Computed values

crystal; case; method; remark; segregation energy at the most favorable segregation site, referenced to the lowest-energy bulk Cu site (negative means segregation is favorable) [eV]
N at the grain boundary of a Σ7 (321)[-111] symmetric tilt bicrystal of fcc Cu; 1.05 solute atoms per nm²; r²SCAN; this method missed its lab check; -0.58